Calculated properties

Compound, Space group, System, Method, Remark, Result
reduced-density amorphous InGaZnO4 (ρ = 5.24 g cm⁻³), -, "O atom (bonded to 1 In and 2 Ga at 1.81 to 2.10 Å), pristine, quenched model 7", r2SCAN, such values missed their lab check; a learned potential made the glass, quadrupole coupling C_Q of ¹⁷O 4.54 MHz; field-gradient asymmetry η 0.43
Heusler Ni2NbGa, -, after r2SCAN structural relaxation, LAK, the lattice has imaginary phonons at 295 K in one or more functionals, product ρλ of resistivity and mean free path (constant mean free path) 12.5 ×10⁻¹⁶ Ω m²
isolated system of one neutral phosphorus atom and one neutral selenium atom, -, "lowest electronic state found, relative to the separated-atom limit", scalar-relativistic Hartree-Fock, not checked against measurements, interaction energy (1.8 Å apart) -0.223 eV; interaction energy (2 Å apart) -1.269 eV
diamond cubic silicon, -, "Nb_i defect, most stable geometry for each charge state", DD-r2SCAN, -, "isotropic principal value of the elastic dipole (positive if it expands the crystal) (charge +2, Fermi level at the valence band top) 7.7 eV"
Sr on the Pb site at the 180° ferroelectric domain wall on the (100) plane in tetragonal PbTiO3, -, "coherently strained on SrTiO3, defect in the 0 charge state at (0, 0, 0) of the non-polar reference cell, areal defect density on the wall 1/65 Å⁻²", LDA on r2SCAN+rVV10 geometries, not checked against measurements, binding energy to the wall (positive if they attract) 0.105 eV; size of its energy difference between the two domains 0.001 eV
gas-phase dissociation SiCl3(dmae) → SiCl2(dmae) + Cl, -, dmae: 2-dimethylaminoethoxo, ωB97M-V//ωB97X-D3(BJ), not checked against measurements, bond dissociation energy at 0 K 4.61 eV
Ti-doped polar orthorhombic Hf0.5Zr0.5O2 (Pca2₁) with Ti on 6.25% of cation sites, -, "(001) thin film, -2% epitaxial strain, one Hf15Zr15Ti2O64 SQS supercell, lowest unconstrained path found for ferroelectric switching of 32 f.u.", r2SCAN+rVV10, not checked against measurements; the path passes a structure below both polar states, switching barrier 30.1 meV per formula unit
gas-phase reaction SiCl2(thf) → SiCl2 + THF, -, thf: tetrahydrofuran, a collision-limit estimate on ωB97M(2)//PBE0-D3(BJ), not checked against measurements, log10 of an upper bound on the high-pressure rate constant in s⁻¹ (200 °C) 9.8; log10 of an upper bound on the high-pressure rate constant in s⁻¹ (300 °C) 11.3; log10 of an upper bound on the high-pressure rate constant in s⁻¹ (400 °C) 12.3
Ru(0001)-(2×2) with 0.25 ML of O in hcp sites, -, "Cl atom (bonded to 3 Ru of the surface) of reacted SiMe3Cl (split into C3H9Si (on O) and Cl (on Ru)), surface coverage 0.99 nm⁻²", r2SCAN+rVV10, other products may be lower, shortest bond length Cl-Ru (to the surface) 2.45 Å; longest bond length Cl-Ru (to the surface) 2.70 Å; height above the adsorbate-free surface's top heavy atom 0.8 Å
a-In–Ga–Zn–O with cation ratio In:Ga:Zn = 2:2:1, -, "O atom (bonded to 2 In and 1 Ga; 2.60 Å from the defect) at interstitial H (charge -1; as H on metal; nearest metals In at 1.9 Å, In at 2.0 Å, Zn at 2.5 Å, Ga at 2.7 Å and Zn at 3.1 Å)", LAK on r2SCAN geometries, such values missed their lab check; a learned potential made the glass; usually not the lowest form at this charge; includes a lasting rearrangement of the glass, quadrupole coupling C_Q of ¹⁷O 4.67 MHz
a-In–Ga–Zn–O with cation ratio In:Ga:Zn = 2:1:2, -, "H atom (of a hydroxyl; nearest O at 1.004 and 1.65 Å; its O has Zn at 1.96 Å (which has 3 O), Ga at 1.96 Å (5 O), Zn at 2.24 Å (5 O)) at interstitial H (charge -1; as a hydroxyl; nearest metals Ga at 2.4 Å, Zn at 2.4 Å, Zn at 2.6 Å, Zn at 2.7 Å and Zn at 2.9 Å)", r2SCAN, "such values missed their lab check, which had only other elements; a learned potential made the glass; metals trap two of the electrons, and in HSE06 such forms are almost never as stable as charge +1; includes a lasting rearrangement of the glass", quadrupole coupling C_Q of ²H 0.183 MHz; field-gradient asymmetry η 0.08
reaction Rh(CH2CHCH2)3(g) + 3/4 CH3OH(g) → Rh(s) + 3 CH3CHCH2(g) + 3/4 CO(g), -, -, r2SCAN+rVV10//rev-vdW-DF2, "this method missed its lab check, putting depositions too far uphill", electronic reaction energy -0.64 eV; reaction free energy with each gas at 1 bar (200 °C) -2.51 eV; reaction free energy with each gas at 1 bar (300 °C) -2.87 eV; reaction free energy with each gas at 1 bar (400 °C) -3.22 eV
*MoO(NH2)Cl → *MoOCl + *NH2 on β-Mo2N(001) (Mo/N-terminated), -, -, rev-vdW-DF2, this method puts whole depositions too far uphill, reaction energy (each species adsorbed separately) 0.01 eV
Sb_S in free-standing monolayer 2H-WS2, -, -, HSE06, "a lower bound, as the guest's own compounds aren't counted; not checked against measurements", "formation energy when neutral (W-rich, with Sb from solid Sb) 1.51 eV; formation energy when neutral (S-rich, with Sb from solid Sb) 2.88 eV"
Mo, Im-3m, "B trapped at a vacancy, B next to 13 Mo, including the vacancy's formation, B taken from α-rhombohedral B", PBEsol on rescaled r2SCAN geometries, not checked against measurements, solution energy (without zero-point energy) 1.89 eV
bixbyite indium(III) oxide, -, "F_O-F_i complex, charge 0, atom: F with 3 In at 2.11 to 2.27 Å, 1 F at 2.38 Å and 2 O at 2.63 to 2.70 Å, part of the defect", HSE06 ΔSCF on r2SCAN geometries, "such values missed their lab check, which had only other elements", core-level F 1s binding-energy shift (relative to F on O's site at charge +1) -0.77 eV
a-Si3N4 with 4.3 NH2/nm² and 4.3 NH/nm², -, "reaction N-H* + Hf(OtBu)4 → N-Hf(OtBu)3* + tBuOH (Hf(OtBu)4 = tetrakis(tert-butoxo)hafnium) at a full inhibitor layer of butanal (bound by butanal → C4H8O*; 0.9 per nm²), 10 Pa gas pressure, 1.16 nm² cell", transition-state theory on HSE06-D3(BJ)//r2SCAN+rVV10, not checked against measurements; an unconfirmed saddle; its edge-sharing tetrahedra may be unusually reactive; one patch of a glass that a learned potential made; the slab has a lower form; with estimated vibrations, log10 of the reverse rate constant in s⁻¹ (250 °C) 7.0; log10 of the reaction probability per collision (250 °C) -3.2
lone silver atom on a free-standing one-layer h-BN membrane with a 21.8° pentagon/heptagon tilt grain boundary of the N-N bonded type, -, at the site where it settles coming from above, r2SCAN+rVV10, this method missed its lab check, height above the sheet's mid-plane 2.71 Å
gas-phase ion-pair formation e⁻ + Ti(OMe) → Ti⁺ + OCH3⁻ + e⁻, -, -, PBE0-D3(BJ)//ωB97X-D3(BJ), not checked against measurements; a ground state's spin is unsure, thermochemical threshold energy at 0 K 9.17 eV
pseudomorphic Pd on clean cubic TaN(100), -, -, RPBE, "the same calculation in r2SCAN+rVV10 missed its lab check on wetting; this method wrongly makes the bulk metal magnetic; depends on the slab's thickness, as the crystal is unstable; includes a change of the substrate itself; a form with a torn or sheared substrate is lower; a soft, vacancy-free slab, unlike the real crystal; the slab's layers can slide, which moves energies by 0.2 eV", energy per atom to add monolayer 2 from the unstrained bulk metal -0.08 eV
Al(OiPr)3 adsorbed on α-cristobalite SiO2(101) with 4.9 single silanols per nm², -, "molecular adsorption, coverage 0.61 nm⁻²", RPBE-D3//r2SCAN+rVV10, "the same calculation in r2SCAN+rVV10 missed its lab check; counts from the monomer, though the vapour can be largely dimers", adsorption energy (negative if bound) -1.80 eV
hafnium nitride, #225, slip by 1/2[1-10] on the (110) plane, RPBE on r2SCAN geometries, not checked against measurements, unstable stacking fault energy (relaxed only along the normal) 1153 mJ/m²
gaseous Pt(O2CH)2, -, name: bis(formato)platinum, ωB97M-V without VV10//ωB97X-D3(BJ), not checked against measurements, mean static electronic polarizability 9.99 Å³
gas-phase reaction Ag(hfac)(NH3) → Ag(hfac) + NH3, -, hfac: hexafluoroacetylacetonato, PBE0-D3(BJ), -, Ag-N distance to the leaving ligand in the reactant 2.179 Å; total Wiberg-Mayer bond order to the leaving ligand 0.33; relaxed force constant of the bond that breaks 94 N/m; Bader charge on the leaving ligand in the reactant 0.17 e; electronic dissociation energy to unrelaxed fragments 121 kJ/mol